Simulation summary

* Sc2TaNbGe2(001) surface (P-4m2), 7.4 Å thick layer: r²SCAN+SOC (remark: doubtful: it includes the strain energy of another functional's geometry) surface energy σ 1.13 J/m2
* MgMn2F6(10-11) surface (R-3), 9.2 Å thick layer: PET-OMat-S (machine-learned potential) surface energy σ 0.38 J/m2
* PrMnSi (P4/nmm), (100) surface, 3.9 Å film: r²SCAN+SOC (remark: doubtful: it includes the strain energy of another functional's geometry) surface energy σ 1.20 J/m2
* BeGeN2(100) surface (Pna21), 10.3 Å thick layer: HSE06 surface energy σ 2.18 J/m2
* CaMg3(10-11) surface (P63/mmc), 7.9 Å thick layer: r2SCAN surface energy σ 0.69 J/m2
* Mg2GeSe4(101) surface (I-42m), 5.2 Å thick layer: PET-OMat-S (machine-learned potential) surface energy σ 0.17 J/m2
* UOS (P4/nmm), (100) surface, 3.7 Å film: r²SCAN+SOC (remark: doubtful: it includes the strain energy of another functional's geometry) surface energy σ 0.48 J/m2
* SiN2(110) surface (Pa-3), 6.3 Å thick layer: LDA (remark: doubtful: it includes the strain energy of another functional's geometry) surface energy σ 4.88 J/m2